DD-r2SCAN predicts that C on O's site in HfZrO4 in Pc (on the O site with 2 Hf + 2 Zr neighbours at a mean 2.19 Å, net spin 0 μB at charge +2 and 1 μB at charge +1, in a metastable form at charge +1) (remark: it has rearranged away from the named sites; one charge is never the lowest (negative U); from an extrapolated curve; such barriers missed their lab check, and real ones can be far lower) has a classical capture barrier from the configuration-coordinate curves (electron capture at charge +2) of 0.08 eV. r2SCAN on PBEsol geometries predicts that randomly placed Sn atoms on Si sites in orthorhombic titanium silicide TiSi2 in Fddd (11.9 defects per 100 lattice sites, i.e. 18% of the Si sublattice) has a density of states at the Fermi level of 0.36 states/(eV atom).